{"formula": "InSb2Se4Br", "sg": "C2/m", "xc": "vdW-DF2", "energy of formation [eV per atom]": -0.40}
{"formula": "rubidium hexafluorozirconate", "sg": "P-3m1, No. 164", "xc": "r²SCAN+D3", "energy of formation [eV per atom]": -3.70}
{"formula": "calcite-type nickel(II) carbonate", "xc": "r2SCAN meta-GGA", "energy of formation [eV per atom]": -1.41, "experimental value": "formation enthalpy -689.1 kJ/mol (single crystal, 298 K)"}
{"formula": "alpha-bismuth orthotantalate", "xc": "rVV10", "energy of formation [eV per atom]": -2.41}